We ran PBE0-D3(BJ)//ωB97X-D3(BJ) on the gas-phase dissociative electron attachment e⁻ + nOctSH → CH3CH2CH2CH2CH2CH2CH2⁻ + CH2SH (parent molecule: 1-octanethiol) (remark: not checked against measurements) and found that its 0 K thermochemical threshold energy is 3.49 eV.

When the gas-phase dissociative ionization e⁻ + AlMe3(NMe3) → AlMe3⁺ + NMe3 + 2 e⁻ is calculated with ωB97M-V//ωB97X-D3(BJ) (remark: not checked against measurements), the 0 K thermochemical threshold energy is 10.07 eV.

We ran CCSD(T)//ωB97X-D3(BJ) on the gas-phase dissociative ionization e⁻ + AlH(OMe) → Al(OMe)⁺ + H + 2 e⁻ (remark: not checked against measurements) and found that its 0 K thermochemical threshold energy is 10.16 eV.

When the gas-phase dissociative electron attachment e⁻ + Ge(NMe2)3 → Ge(NMe2)2⁻ + NMe2 is calculated with r2SCAN-D4//ωB97X-D3(BJ) (remark: not checked against measurements), the 0 K thermochemical threshold energy is 0.86 eV.

We ran ωB97M-V//ωB97X-D3(BJ) on the gas-phase dissociative electron attachment e⁻ + GeH2(NCMe) → GeH2⁻ + MeCN (NCMe: acetonitrile) (remark: not checked against measurements) and found that its 0 K thermochemical threshold energy is -0.38 eV.

When the gas-phase dissociative ionization e⁻ + RuCp(dmpd) → Ru(dmpd)⁺ + Cp + 2 e⁻ (dmpd: 2,4-dimethylpentadienyl) is calculated with ωB97M-V//ωB97X-D3(BJ) (remark: not checked against measurements), the 0 K thermochemical threshold energy is 10.94 eV.

When the gas-phase dissociative ionization e⁻ + Mo(tBu)Cl5 → Mo(tBu)Cl4⁺ (as loosely held pieces) + Cl + 2 e⁻ is calculated with PBE0-D3(BJ)//ωB97X-D3(BJ) (remark: not checked against measurements; the neutral has a lower form), the 0 K thermochemical threshold energy is 8.31 eV.

When the gas-phase dissociative ionization e⁻ + SiMe3(CH2Ph) → SiMe2(CH2Ph) + CH3⁺ + 2 e⁻ is calculated with PBE0-D3(BJ)//ωB97X-D3(BJ) (remark: not checked against measurements), the 0 K thermochemical threshold energy is 13.76 eV.

We ran PBE0-D3(BJ)//ωB97X-D3(BJ) on the gas-phase dissociative ionization e⁻ + Ge(iPr)Cl3 → Ge(iPr)Cl2⁺ + Cl + 2 e⁻ (remark: not checked against measurements) and found that its 0 K thermochemical threshold energy is 11.39 eV.

When the fragmentation of an isolated WO2(NH2) molecule into WO2⁻ and NH2 upon electron attachment is calculated with CCSD(T)//ωB97X-D3(BJ) (remark: not checked against measurements; spin-contaminated), the 0 K thermochemical threshold energy is 2.48 eV.

We ran ωB97M-V//ωB97X-D3(BJ) on the gas-phase dissociative electron attachment e⁻ + SbCl2(SMe) → SbCl2⁻ + SMe (remark: not checked against measurements; a ground state's spin is unsure) and found that its 0 K thermochemical threshold energy is 0.61 eV.

We ran PBE0-D3(BJ)//ωB97X-D3(BJ) on the gas-phase dissociative ionization e⁻ + WO(NMe2)2 → WO(NMe2) + NMe2⁺ + 2 e⁻ (remark: not checked against measurements; a ground state's spin is unsure; the ion is taken intact, though it has a lower isomer) and found that its 0 K thermochemical threshold energy is 12.68 eV.

When the electron-induced ion-pair dissociation of gaseous CF3NO into NO⁺ and CF3⁻ (parent molecule: trifluoronitrosomethane) is calculated with r2SCAN-D4//ωB97X-D3(BJ) (remark: not checked against measurements), the 0 K thermochemical threshold energy is 9.57 eV.

When electron-impact ion-pair formation of Si⁺ and F⁻ from gas-phase SiF is calculated with B2GP-PLYP-D3(BJ)//ωB97X-D3(BJ) (remark: not checked against measurements), the 0 K thermochemical threshold energy is 10.68 eV.

We ran ωB97M-V//ωB97X-D3(BJ) on the gas-phase dissociative electron attachment e⁻ + SiMe2(NMe2)2 → SiMe(NMe2)2 + CH3⁻ (remark: not checked against measurements) and found that its 0 K thermochemical threshold energy is 3.96 eV.

When the fragmentation of an isolated Hf(SiH3)Cl3 molecule into HfCl3⁻ and SiH3 upon electron attachment is calculated with PBE0-D3(BJ)//ωB97X-D3(BJ) (remark: not checked against measurements), the 0 K thermochemical threshold energy is 1.42 eV.